At the r2SCAN level, Cs2InBiCl6 in P4/mmm (+4.5% shear strain between [110] and [001]) (remark: doubtful) shows a mean density of states in a window of roughly ±0.2 eV centred on EF of 0.163 states/eV per atom.